Computed values

Compound, Space group, System, Functional, Remark, Result
AgCuS2, No. 14, "+2.4% biaxial strain in the (001) plane, other dimensions held", DFT-PBE, -, mean distance to the nearest neighbour 2.338 Å; shortest distance from Ag to its first shell of neighbours 2.473 Å; longest distance from Ag to its first shell of neighbours 2.590 Å
MnFeCoNi, No. 156, -, DFT-PBEsol, -, density 9.333 g/cm³; mean distance to the nearest neighbour 2.384 Å; lattice constant a 2.445 Å; lattice constant c 7.851 Å; mean distance from the Co site to its 12 nearest neighbours 2.443 Å
CaFeSi2O6 hedenbergite, -, spins alternating (001) planes, DFT-PBE, -, net moment 0.00 μB/atom
MnBi2S4, No. 166, -, r²SCAN0, -, calculated band gap 2.32 eV
Sc2AlN3, No. 164, -, DFT-PBEsol, -, lattice constant a 3.078 Å; lattice constant c 7.485 Å; density 4.296 g/cm³; mean distance to the nearest neighbour 2.155 Å; shortest distance from Sc to its first shell of neighbours 2.206 Å; longest distance from Sc to its first shell of neighbours 2.208 Å
SrHfO3, Imma, -0.5% uniaxial strain along [100], DFT-PBEsol, -, longest distance from Sr to its first shell of neighbours 2.613 Å; mean transverse strain 0.117 %
Pt2Co3AgAl6, No. 164, -, PET-OMat-S (machine-learned potential), -, bulk modulus 153 GPa
Li2AuSb, F-43m, -, DFT-PBE, -, density of states within about 0.2 eV of the Fermi level 0.079 states/eV per atom
MnI2, C2/m, +2.4% uniaxial strain along [010], DFT (LDA), -, volume 31.2 Å³/atom
In4GaAl2P7, No. 160, -, DFT-PBEsol, -, mean electron mass 0.12 m_e
Ca3Ga2O5Cl2, No. 139, -, DFT (LDA), -, volume 13.4 Å³/atom
B2 HfCo, Pm-3m, -, WC, not the ground state, net moment 0.22 μB/atom